Task: estimate the DFT-PBEsol result for Hf2SiGeO8 (Immm).
Answer: energy of mixing from HfSiO4 and HfGeO4 in the Cmmm structure 0.672 meV/atom and hole mass (harmonic mean over directions) 1.644 m_e

Task: estimate the DFT-PBE result for a neutral tantalum-site vacancy in tantalum niobium oxide TaNbO5 (Pm) (28-atom host supercell) (remark: doubtful: the moment doesn't fit the electron count, so bands are partly filled on this k-mesh).
Answer: net spin moment of the cell 4.593 μB and largest spin moment on one atom 0.873 μB

Task: estimate the DFT-r2SCAN result for a (001)-oriented surface of orthorhombic strontium hafnate (Pnma) (film 11.5 angstroms in thickness).
Answer: surface energy 1.43 J/m²

Q: What does DFT-PBE give for the hafnium zirconium titanium nitride Hf2Zr2TiN5 (Immm)?
A: The density of states within about 0.4 eV of the Fermi level is 0.346 states/eV per atom.

Q: What does DFT-PBEsol give for the (100) surface of cubic GeTe (Fm-3m) (12.0 Å film)?
A: The mean distance to the nearest neighbour is 2.752 Å, the distance between the film's outermost nuclei is 8.997 Å and the shortest distance between two atoms is 2.737 Å.

Q: What does LDA (VWN) give for a freestanding sheet of tantalum ditelluride (P6_3/mmc) (layer count 5)?
A: The density of states within about 0.2 eV of the Fermi level is 0.810 states/eV per atom.

Task: estimate the PBE0@PBE result for a (100)-oriented surface of θ-alumina (C2/m) (film 5.8 angstroms in thickness).
Answer: electron affinity 2.04 eV
As measured, Al2O3 (amorphous) has an electron affinity of 3 eV.

Task: estimate the DFT-PBE result for a neutral N interstitial in β-ZrSi (Cmcm) (24-atom cell, Zr-rich).
Answer: defect formation energy 0.58 eV